First-principles data

Ru2NiAl (space group Fm-3m), (001) plane strained biaxially by -1% by r²SCAN => mean density of states in a window of roughly ±0.2 eV centred on E_F 1.086 states/eV per atom, average electron speed at the Fermi level 2.827 10⁵ m/s, E_strain 2.164 meV/atom, average in-plane stress (σ_xx + σ_yy)/2 (tensile > 0) -2.522 GPa